Simulation summary

Al2Hg2FeMn3 [Fmmm, #69] | r²SCAN | magnetization M: 1.70 Bohr magnetons per atom